- (100)-oriented orthorhombic CrAs surface, 11.2 Å thick film: LDA (remark: doubtful: the cells may differ in a second way, such as a distortion that only some of them made, so their differences needn't come from the stated change) work function Φ 5.1 eV
- SnCu3, (0001) film, ca. 8 Å thick, outermost tin exchanged for iridium: HSEsol work function Φ 5.2 eV
- (100)-oriented VLiCs2S4 surface [No. 70], 7.3 Å thick film: PBEsol ionisation energy 3.9 eV
- (110)-oriented MoB4 surface [No. 71], 7.6 Å thick film: PBEsol work function Φ 5.1 eV